Simulation summary

We ran PBE+D3(BJ) on ReTaW$_2$S$_8$ in P$\bar{6}$m2 ([11$\bar{2}$0] axis strained by +2%, remaining dimensions unchanged) and found that its avg. NN distance r$_{NN}$ is 2.415 angstrom, its min. W–1NN distance is 2.415 angstrom and its longest center-to-vertex distance in the W coordination polyhedron is 2.432 angstrom.
We ran PBE on cadmium carbonate (CdCO$_3$) in R$\bar{3}$c (lattice fixed to that of MgCO$_3$) and found that its avg. NN distance r$_{NN}$ is 1.444 angstrom and its average nearest-neighbor distance at the 6-coordinate Cd site is 2.140 angstrom.